DFT results

[r²SCAN+rVV10] amorphous SiO2 with 4.1 OH per nm², reaction MoF6 → MoF5* + F* at a full inhibitor layer of acetic acid (bound by AcOH + OH* → C2H3O2* + H2O; 3.4 per nm²), 1.45 nm² cell (remark: an unconfirmed saddle; one patch of a glass that a learned potential made; the slab has a lower form): reacting Mo-O distance at the transition state = 1.92 angstrom, reacting F-Si distance at the transition state = 1.66 angstrom, reacting Mo-F distance at the transition state = 2.38 angstrom, reacting O-Si distance at the transition state = 2.44 angstrom
[r²SCAN+rVV10] a-HfO2 (6.7 OH/nm²), reaction MoCl5 → MoCl4* + Cl* at a full inhibitor layer of 3-hexyne (bound by hexyne + H* → C6H11*; 2.5 per nm²), 1.19 nm² supercell (remark: an unconfirmed saddle; includes a rearrangement of the surface; one patch of a glass that a learned potential made): reacting Mo-O distance at the transition state = 2.91 angstrom, reacting Cl-Hf distance at the transition state = 5.20 angstrom, reacting Mo-Cl distance at the transition state = 2.37 angstrom, reacting O-Hf distance at the transition state = 2.10 angstrom
[r²SCAN+rVV10] Mo (110), bare, reaction MoOCl4 → MoCl4* + O* at a full inhibitor layer of butanal (bound by butanal → C4H7O* + ½ H2; 5.9 per nm²), 1.54 nm² supercell (remark: an unconfirmed saddle; its electronic state is in doubt): transition-state Mo-O distance of the reacting pairs, shorter of the two = 1.79 angstrom, transition-state Mo-O distance of the reacting pairs, longer of the two = 2.59 angstrom
[r²SCAN+rVV10] NH2/NH-terminated amorphous Si3N4 (4.3 NH2/nm², 4.3 NH/nm²), reaction [C5H7O2]* + Mo(cht)(CO)3 → [C5H7O2]Mo(cht)(CO)2* + CO (Mo(cht)(CO)3 = tricarbonyl(cycloheptatriene)molybdenum) at a full inhibitor layer of acetylacetone (enol) (bound by Hacac + NH2* → C5H7O2* + NH3; 3.4 per nm²), 1.16 nm² supercell (remark: an unconfirmed saddle; one patch of a glass that a learned potential made; the slab has a lower form): reacting Mo-O distance at the transition state = 2.29 angstrom, reacting Mo-C distance at the transition state = 2.45 angstrom
[r²SCAN+rVV10] amorphous Al2O3 with 7.2 OH per nm², reaction Mo(CO)6 → Mo(CO)5* + CO at a full inhibitor layer of ethanethiol (bound by EtSH + OH* → C2H5S* + H2O; 4.5 per nm²), less one molecule per cell,, 1.11 nm² cell (remark: one patch of a glass that a learned potential made; the slab has a lower form): reacting Mo-O distance at the transition state = 2.77 angstrom, reacting Mo-C distance at the transition state = 2.70 angstrom
[r²SCAN+rVV10] W (110), bare, reaction MoOF4 → MoF4* + O* at a full inhibitor layer of butanethiol (bound by BuSH → C4H9* + S* + ½ H2; 2.7 per nm²), less one molecule per cell,, 1.48 nm² supercell: reacting Mo-O distance at the transition state = 2.60 angstrom, reacting Mo-W distance at the transition state = 2.81 angstrom, reacting O-W distance at the transition state = 2.06 angstrom
[r²SCAN+rVV10] amorphous MoO3 with 4.1 OH per nm² (a model of molybdenum's native oxide), reaction MoCl5 → MoCl4* + Cl* at a full inhibitor layer of 3-hexyne (bound by hexyne + H* → C6H11*; 2.7 per nm²), less one molecule per cell,, 1.46 nm² cell (remark: one patch of a glass that a learned potential made): transition-state Mo-O distance of the reacting pairs, shorter of the two = 1.75 angstrom, transition-state Mo-O distance of the reacting pairs, longer of the two = 2.12 angstrom, transition-state Cl-Mo distance of the reacting pairs, shorter of the two = 2.39 angstrom, transition-state Cl-Mo distance of the reacting pairs, longer of the two = 3.15 angstrom